Simulation summary

Within LDA, tetragonal cadmium sulphate (No. 82) is found to have a computed lowest direct bandgap of 4.187 eV. Within DD-r²SCANH, Ga4NP2As (I-42m) is found to have a computed lowest direct bandgap of 1.592 eV. orthorhombic InSc2N3 (No. 47) was studied in r2SCAN, where its computed lowest direct bandgap equals 1.166 eV. monoclinic AlYI4 (No. 12) (constrained to the YGaI4 lattice) was studied in HSE06, where its computed lowest direct bandgap equals 1.119 eV. Within GW (G₀W₀@r²SCAN), trigonal Cd7MgTe8 (No. 156) is found to have a computed lowest direct bandgap of 1.944 eV. Within PBE0@PBE, tetragonal LiKSe (No. 129) (external pressure of 1.5 GPa) is found to have a computed lowest direct bandgap of 4.584 eV. rhombohedral Hf3TeSe8 (No. 166) was studied in HSE12, where its computed lowest direct bandgap equals 1.923 eV. LiAlS2O8 (C2/m) was studied in MS-PBEl (remark: doubtful: it relaxed to a cell whose proportions differ from the given one's by over 8%), where its computed lowest direct bandgap equals 6.597 eV.